beta-gallium sesquioxide, Ca-Mg pair (Ca$_\text{Ga}$–Mg$_\text{Ga}$), lowest formation energy configuration for each q | HSE06 (remark: the pair may not be bound; the supercell may bias an open shell's anisotropy; a charge isn't stable at this strain; not checked against measurements) | thermodynamic transition level ε(-1/-2) relative to the valence band maximum under +2% biaxial strain in the (001) plane 1.047 eV
ordered Hf$_{0.5}$Zr$_{0.5}$O$_{2}$ in Pc, Ga-W pair (Ga$_\text{Hf}$–W$_\text{Hf}$), ordered alloy, ground-state structure in each charge state | HSE06 (remark: the supercell may bias an open shell's anisotropy; it may have changed its form; not checked against measurements) | thermodynamic transition level ε(0/-1) relative to the valence band maximum under +2% biaxial strain in the (001) plane 3.909 eV
quartz (silicon(IV) oxide) in P3$_{2}$21, C-Zr pair (C$_\text{Si}$–Zr$_\text{Si}$), lowest formation energy configuration for each q | HSE06 (remark: the supercell may bias an open shell's anisotropy; it may have changed its form; not checked against measurements) | thermodynamic transition level ε(+1/0) relative to the valence band maximum under +2% biaxial strain in the (001) plane 1.555 eV